DFT results

Within HSE12s, TiNbGa6 (space group P4/mmm) is found to have a density of states within about 0.4 eV of the Fermi level of 0.200 states/eV per atom.
Within r2SCAN+rVV10, an aluminum dopant on an iron site (next to 8 Fe) in Fe3 Ir1 (space group Fm-3m, No. 225) (1 out of 24) is found to have a density of states within about 0.4 eV of the Fermi level of 0.419 states/eV per atom, a spin polarisation near the Fermi level of -28.76 %, a net spin moment of the cell of 73.46 μB and a largest spin moment on one atom of 3.100 μB.
Within DFT (LDA), Ag1 Ba1 In1 Mg2 (space group I4mm, No. 107) is found to have a density of states within about 0.4 eV of the Fermi level of 0.717 states/eV per atom.
Within DFT-r2SCAN, C1 Hf1 N2 Zr3 (space group C2, No. 5) is found to have a density of states within about 0.4 eV of the Fermi level of 0.487 states/eV per atom.
Au2ZnGa2 (space group P63/mmc) was studied in rMS-RPBEl, where its density of states within about 0.4 eV of the Fermi level equals 0.351 states/eV per atom.
Within mBEEF, β-ZrSi (space group Cmcm) is found to have a density of states within about 0.4 eV of the Fermi level of 0.323 states/eV per atom.
Within DFT-HSE06, Al1 Ge1 Ta4 (space group I422, No. 97) is found to have a density of states within about 0.4 eV of the Fermi level of 0.452 states/eV per atom.
Within DFT-r2SCAN, Au2 V1 (space group Cmcm, No. 63) is found to have a density of states within about 0.4 eV of the Fermi level of 0.691 states/eV per atom, a spin polarisation near the Fermi level of 54.26 % and a largest spin moment on one atom of 1.955 μB.
MgScTiS4 (space group Imma) was studied in DFT-r2SCAN, where its density of states within about 0.4 eV of the Fermi level equals 0.250 states/eV per atom, its spin polarisation near the Fermi level equals 93.97 % and its largest spin moment on one atom equals 0.841 μB.
Within r2SCAN+SOC, Ru12 W1 (space group Im-3, No. 204) is found to have a density of states within about 0.4 eV of the Fermi level of 1.085 states/eV per atom.
Within TM, Si substituting for C (next to 4 Hf, 1 Nb and 1 Ta) in Hf2TaNbC4 (space group I4/mmm) (1 in 16) is found to have a density of states within about 0.4 eV of the Fermi level of 0.290 states/eV per atom.
Within DFT-HSE06, a neutral nitrogen interstitial in K3 Nb2 O9 Zr1 (space group P-3m1, No. 164) (30-atom simulation cell) (remark: doubtful: the average over energy may be far from the value at the Fermi level itself, and can even change the other way) is found to have a density of states within about 0.4 eV of the Fermi level of 0.088 states/eV per atom.
Ca6 Ga1 Mg1 (space group I4/mmm, No. 139) was studied in DFT-r2SCAN, where its density of states within about 0.4 eV of the Fermi level equals 0.788 states/eV per atom.
A gallium dopant on an aluminum site (next to 3 Al, 3 Co, 3 Cu and 2 Ir) in Al5 Co2 Cu2 Ir1 (space group C2/m, No. 12) (1 out of 15) was studied in DFT (LDA), where its density of states within about 0.4 eV of the Fermi level equals 0.470 states/eV per atom.
A palladium dopant on an indium site in antiperovskite Sc3InN (Pd doping level: 14.3%) was studied in r2SCAN+rVV10, where its density of states within about 0.4 eV of the Fermi level equals 0.415 states/eV per atom.
Fe8 Mo3 Ru1 (space group P3m1, No. 156) was studied in DFT-r2SCAN, where its density of states within about 0.4 eV of the Fermi level equals 0.903 states/eV per atom, its spin polarisation near the Fermi level equals -23.06 % and its largest spin moment on one atom equals 2.777 μB.
Within DFT-r2SCAN, a strontium dopant on a magnesium site in Mg1 O6 W2 (space group Pmn21, No. 31) (1 out of 4) is found to have a density of states within about 0.4 eV of the Fermi level of 0.277 states/eV per atom.
Cu3 O4 Ti1 (space group Cm, No. 8) was studied in DFT-r2SCAN, where its density of states within about 0.4 eV of the Fermi level equals 0.484 states/eV per atom.
Sr substituting for Mo in Mg2Mo3O8 (space group P63mc) (1 in 6) was studied in DFT-PBEsol (remark: doubtful: the cells may differ in a second way, such as a distortion that only some of them made, so their differences needn't come from the stated change), where its density of states within about 0.4 eV of the Fermi level equals 0.151 states/eV per atom.
delta-Pd2Al3 (space group P-3m1) was studied in vdW-DF-C09, where its density of states within about 0.4 eV of the Fermi level equals 0.240 states/eV per atom.
Neutral aluminum on the rhodium site in Al1 Ir1 Mg1 Rh1 (space group F-43m, No. 216) (32-atom simulation cell) was studied in mBEEF, where its density of states within about 0.4 eV of the Fermi level equals 0.223 states/eV per atom.
C27 La2 Nb25 (space group Immm, No. 71) (near pair) was studied in r2SCAN+D3(BJ)-ATM+SOC, where its density of states within about 0.4 eV of the Fermi level equals 0.343 states/eV per atom.
Within DFT-HSE06, a neutral hafnium monovacancy (site 2 of 2) in Hf5 N6 Ti1 (space group R32, No. 155) (48-atom simulation cell) is found to have a density of states within about 0.4 eV of the Fermi level of 0.218 states/eV per atom.
A lithium dopant on a magnesium site (site 3 of 3) in Mg5 Y3 (space group Cmmm, No. 65) (1 out of 20) was studied in DFT-r2SCAN, where its density of states within about 0.4 eV of the Fermi level equals 0.792 states/eV per atom.